## CH3NH2* → CH3NH* + H* on Mo(110)
r²SCAN+rVV10//rev-vdW-DF2 results
remark: the same calculation in rev-vdW-DF2 missed its lab check
activation barrier relative to the adsorbed reactant: 0.77 eV
E_TS relative to the gas-phase reactant: -0.63 eV

## acetylacetonate release AlH(acac)* → AlH* + acac* on ruthenium (0001), acac: acetylacetonate
r²SCAN+rVV10//rev-vdW-DF2 results
remark: the same calculation in rev-vdW-DF2 missed its lab check
activation barrier relative to the adsorbed reactant: 1.27 eV

## reaction Rh(CH3C(O)CHC(CH2)O)(acac)* → Rh(acac)* + CH3C(O)CHC(CH2)O* on Rh(111) precovered with 2.5 I per nm², 1.57 nm² cell, acac: acetylacetonate
r²SCAN+rVV10//rev-vdW-DF2 results
remark: the same calculation in rev-vdW-DF2 missed its lab check on clean surfaces' barriers; DFT didn't follow the whole path; the slab's lower magnetic state isn't used
activation barrier relative to the adsorbed reactant: 1.55 eV
reverse barrier height, E_b,rev, from products at infinite separation on the surface: 0.97 eV

## IrF6(a) → IrF5(a) + F(a) on the Ir(111) surface with a preadsorbed silicon density of 7.8 atoms/nm², 1.03 nm² surface supercell
optB88-vdW//rev-vdW-DF2 results
remark: the same calculation in rev-vdW-DF2 missed its lab check on clean surfaces' barriers; the surface itself rearranges; an adsorbed state may be short-lived; it may split as it lands; further bonds break past the saddle; the top lies below the separated reactants or products
activation barrier relative to the adsorbed reactant: -0.01 eV